First-principles data

compound & case & functional & remark & result \\
\hline
amorphous InZnO_x (In/Zn = 1/2) & Zn atom (neighbours O at 1.91, 1.99 and 2.11 Å; H at 1.63 Å; nearest metal Zn at 2.67 Å; 1.63 Å from the defect) at an O vacancy holding one H (charge +1; as H on metal; the missing O was bonded to 1 In and 3 Zn; nearest metals Zn at 1.9 Å, Zn at 1.9 Å, In at 2.4 Å, Zn at 2.8 Å and In at 3.0 Å) & LAK ΔSCF on r2SCAN geometries & not checked against measurements; a learned potential made the glass; includes a lasting rearrangement of the glass; without the cell's charged background, about 0.2 eV higher per unit of positive charge & ΔBE(Zn 2p) relative to the Zn mean in the defect-free film 0.42 eV \\
amorphous In-Ga-Zn oxide (In:Ga:Zn = 2:1:2) & Zn atom (neighbours O at 1.91, 1.97, 2.00 and 2.07 Å; nearest metal Zn at 2.92 Å; 2.37 Å from the defect) at interstitial H (charge +1; as a hydroxyl; nearest metals Zn at 2.4 Å, Zn at 2.4 Å, In at 2.5 Å, In at 2.6 Å and Ga at 2.7 Å) & HSE06 ΔSCF on r2SCAN geometries & not checked against measurements; a learned potential made the glass; without the cell's charged background, about 0.2 eV higher per unit of positive charge & ΔBE(Zn 2p) relative to the Zn mean in the defect-free film 0.54 eV \\
amorphous In-Ga-Zn oxide (In:Ga:Zn = 1:2:1) & Zn atom (neighbours O at 1.96, 2.03, 2.09 and 2.17 Å; nearest metal Ga at 2.93 Å), defect-free, quenched sample 5 & HSE06 ΔSCF on r2SCAN geometries & not checked against measurements; a learned potential made the glass & ΔBE(Zn 2p) relative to the Zn mean in the defect-free film 0.64 eV \\
amorphous GaZnO_x (Ga/Zn = 1/2) & metal atom (of those within 4 Å) whose 1s level changes most at interstitial H (charge +1) & HSE06 ΔSCF on r2SCAN geometries & not checked against measurements; a learned potential made the glass; without the cell's charged background, about 0.2 eV higher per unit of positive charge; some sites include a lasting rearrangement of the glass & mean Zn 2p core-level binding-energy shift over 17 Zn sites (relative to the Zn mean in the defect-free film) 0.26 eV; lowest Zn 2p binding energy shift among 17 Zn sites with respect to the Zn average in the defect-free film -0.41 eV; ΔBE(Zn 2p) relative to the Zn mean in the defect-free film (max of 17 Zn sites) 1.12 eV \\
amorphous GaZnO_x (Ga/Zn = 1/1) & Zn atom (neighbours O at 1.91, 1.96, 2.03 and 2.05 Å; nearest metal Zn at 2.80 Å), defect-free, quenched sample 7 & LAK ΔSCF on r2SCAN geometries & not checked against measurements; a learned potential made the glass & ΔBE(Zn 2p) relative to the Zn mean in the defect-free film -0.09 eV \\
amorphous InZnO_x (In/Zn = 1/5) & Zn atom (neighbours O at 1.83, 1.89 and 1.94 Å; nearest metal Zn at 2.65 Å; 2.32 Å from the defect) at an O vacancy (charge +2; the missing O was bonded to 2 In and 2 Zn; nearest metals Zn at 2.3 Å, Zn at 2.4 Å, In at 2.4 Å, In at 2.7 Å and Zn at 2.9 Å) & LAK ΔSCF on r2SCAN geometries & not checked against measurements; a learned potential made the glass; without the cell's charged background, about 0.2 eV higher per unit of positive charge & ΔBE(Zn 2p) relative to the Zn mean in the defect-free film 0.53 eV \\
amorphous InZnO_x (In/Zn = 2/1) & Zn atom (with a share of the trapped electrons; neighbours O at 1.98, 1.98 and 2.18 Å; nearest metal In at 2.58 Å; 1.77 Å from the defect) at an O vacancy (charge 0; the missing O was bonded to 3 In and 1 Zn; nearest metals Zn at 1.8 Å, In at 1.8 Å, In at 2.5 Å, In at 2.7 Å and Zn at 3.8 Å) & r2SCAN ΔSCF & not checked against measurements; a learned potential made the glass & ΔBE(Zn 2p) relative to the Zn mean in the defect-free film 0.12 eV \\
amorphous InZnO_x (In/Zn = 1/3) & Zn atom (with a share of the trapped electrons; neighbours O at 1.98, 2.06 and 2.15 Å; nearest metal Zn at 2.44 Å; 1.75 Å from the defect) at an O vacancy with one H 3.7 Å away (charge -1; as H on metal; the missing O was bonded to 4 Zn; the metals nearest to the vacant site are Zn at 1.3 Å, Zn at 1.7 Å, Zn at 1.7 Å, Zn at 2.8 Å and In at 3.3 Å) & LAK ΔSCF on r2SCAN geometries & not checked against measurements; a learned potential made the glass; it may ionize in a larger cell; metals trap two of the electrons, and in HSE06 such forms are almost never as stable as charge +1; includes a lasting rearrangement of the glass; without the cell's charged background, about 0.2 eV higher per unit of positive charge & ΔBE(Zn 2p) relative to the Zn mean in the defect-free film -0.37 eV \\
amorphous multicomponent oxide with In, Ga and Zn cations in a mole ratio of 3:1:1 & Zn atom (neighbours O at 1.89, 1.95 and 1.99 Å; H at 1.76 Å; nearest metal Zn at 2.77 Å; 1.76 Å from the defect) at an O vacancy with one H 3.6 Å away (charge -1; as H on metal; the missing O was bonded to 2 In and 1 Zn; the metals nearest to the vacant site are In at 1.6 Å, In at 2.1 Å, In at 2.2 Å, Zn at 2.6 Å and Zn at 3.1 Å) & r2SCAN ΔSCF & not checked against measurements; a learned potential made the glass; it may ionize in a larger cell; metals trap two of the electrons, and in HSE06 such forms are almost never as stable as charge +1; without the cell's charged background, about 0.2 eV higher per unit of positive charge & ΔBE(Zn 2p) relative to the Zn mean in the defect-free film 0.86 eV \\
amorphous InGaZnO$_4$ (a-InGaZnO$_4$) & Zn atom (neighbours O at 1.95, 1.96, 2.04 and 2.10 Å; nearest metal Zn at 2.89 Å; 2.23 Å from the defect) at an O vacancy (charge +2; the missing O was bonded to 1 In, 1 Ga and 2 Zn; nearest metals Zn at 2.2 Å, Zn at 2.4 Å, Ga at 2.5 Å, In at 2.6 Å and Ga at 3.5 Å) & HSE06 ΔSCF on r2SCAN geometries & not checked against measurements; a learned potential made the glass; without the cell's charged background, about 0.2 eV higher per unit of positive charge & ΔBE(Zn 2p) relative to the Zn mean in the defect-free film 0.56 eV \\